Simulation summary

β-silicon nitride, titanium incorporated on the silicon sublattice, defect charge of 0 by r²SCAN (remark: such values missed their lab check) => mean initial-state N 1s binding energy shift from the pristine crystal for 2 atoms at 1.9 Å from the defect centre, 3rd highest in value of 3 inequivalent sets there -0.34 eV, N 1s BE shift vs. defect-free bulk in the initial-state approximation (single atom 1.9 Å from the defect centre, 2nd highest in value of 3 environments at this distance) -0.22 eV, initial-state N 1s core-level binding-energy shift relative to the perfect crystal (single atom 1.9 Å from the defect center, highest value among 3 inequivalent sites at that distance) -0.10 eV, initial-state Si 2p core-level binding energy shift relative to the pristine crystal, averaged over 2 atoms at 3.0 Å from the defect center (lower value of 2 inequivalent site types at that distance) -0.12 eV, initial-state chemical shift of the silicon 2p binding energy, referenced to the perfect lattice, for the atom with the higher value of 2 distinct kinds lying 3.0 Å from the centre of the defect -0.02 eV, defect-induced change in the 1s binding energy of one nitrogen atom 3.0 Å from the center of the defect (initial-state model, relative to the perfect crystal) 0.25 eV
wurtzite aluminum nitride, tantalum incorporated on the aluminum sublattice, defect charge of +2 by r²SCAN (remark: such values missed their lab check) => average change in nitrogen 1s binding energy from its perfect-crystal value for 3 atoms 1.9 Å from the defect center (initial-state approximation) 2.05 eV, defect-induced change in the 1s binding energy of one nitrogen atom 2.0 Å from the center of the defect (initial-state model, relative to the perfect crystal) 2.19 eV, defect-induced change in the 1s binding energy of one nitrogen atom 2.9 Å from the center of the defect (initial-state model, relative to the perfect crystal) 1.34 eV